GGA-PBEsol run on SrCa3SiGe in P1, no. 1 finished: volume = 28.2 Å³ per atom
GGA-PBEsol run on Cs2CuTlF6 in Fm-3m, no. 225 (remark: doubtful) finished: volume = 17.0 Å³ per atom